Simulation summary

CaBeC2O6 (space group P-421m) by HSE06 → theoretical bandgap 6.98 eV
Ag2CuAsO4 (space group P1) by r²SCAN → net magnetic moment μ 0.00 μ_B/atom
Cu2SiO4 (space group I41/amd) by r2SCAN+U → maximum magnetic moment on an individual atom 0.73 μB, magnetisation μ_0M 0.00 T, E(lowest non-FM order) − E(FM) -4 meV per magnetic atom
NbOF (space group P4/mmm) by r²SCAN → cell volume per atom 15.4 A^3/atom
Cu4MnC2S2 (space group P1) by r2SCAN+rVV10 → ΔH_f -0.26 eV/atom
ZrCa3Se4 (space group P3m1) by r2SCAN+rVV10 → cell volume per atom 23.9 A^3/atom
WMn4Cu2Te8 (space group P-42m) by HSE06 → theoretical E_g (direct) 1.75 eV, theoretical band-gap energy (incl. SOC) 1.31 eV
freboldite (CoSe) by r2SCAN+rVV10 → density of states at the Fermi level 0.494 per eV per atom
NaRuO2F2 (space group P-421m) by r²SCAN → ΔH_f -1.90 eV/atom
Ca2La2O5 (space group C2/m) by r²SCAN → cell volume per atom 15.8 A^3/atom
VNbSrNaO6 (space group Fdd2) by r²SCAN → maximum magnetic moment on an individual atom 0.68 μB, magnetisation μ_0M 0.00 T, E(lowest non-FM order) − E(FM) -4.4 meV per magnetic atom
ZnGe4N2H6S9 (space group I212121), (011)-oriented surface by r²SCAN (remark: may be polar) → surface energy σ 0.13 J/m^2
Mn2Co4GeSi (space group P4/mmm) by r²SCAN → cell volume per atom 11.2 A^3/atom
Y2Sr2O5 (space group P21/m) by r²SCAN → ΔH_f -3.45 eV/atom
CoO2 (space group Pnnm) by r2SCAN+U+rVV10 → maximum magnetic moment on an individual atom 0.36 μB, magnetisation μ_0M 0.47 T, abs(P(E_F)) 100 %, E(lowest non-FM order) − E(FM) 24.5 meV per magnetic atom
CuCdO2 (space group P21/m) by DFT (HSE06) → HSE06 band gap before the G0W0 quasiparticle correction 1.85 eV